DFT results

- F-capped α-cristobalite SiO2 (101) facet (4.9 F per nm²) further modified by swapping out single O atoms for 2 F each at a density of 1.8 swaps per nm², 1.63 nm² slab cell: RPBE//r2SCAN+rVV10 shift of the vacuum level from the unmodified surface, relative to the potential deep in the slab 0.09 eV
- GaN(0001), with NH2 on three in four of the top Ga atoms and NH3 on the rest, after replacing 5.7 NH2 per nm² by Br, 1.05 nm² cell: rev-vdW-DF2//r2SCAN+rVV10 (remark: a rebuilt layer, which a real surface needn't reach; the polar slab has an unscreened field) shift of the vacuum level from the unmodified surface, relative to the potential deep in the slab 1.70 eV
- a rearranged form of bare β-Ga2O3(010), after adsorbing 20.4 H per nm², 1.37 nm² cell: RPBE//r2SCAN+rVV10 (remark: a rebuilt layer, which a real surface needn't reach) shift of the vacuum level from the unmodified surface, relative to the potential deep in the slab -1.37 eV